DFT results

We ran r2SCAN+rVV10 on triclinic C13H16N4O3 (P-1) and found that its formation energy is -0.20 eV/atom.
When MoRu3Al2 (P4/mmm) is calculated with DFT (r2SCAN), the formation energy is -0.51 eV/atom.
When monoclinic Zr4Co2Al5 (P2/m) is calculated with DFT (r2SCAN), the formation energy is -0.42 eV/atom.
When monoclinic Tl2CeI4Br2 (C2/m) is calculated with r2SCAN+rVV10, the formation energy is -1.16 eV/atom.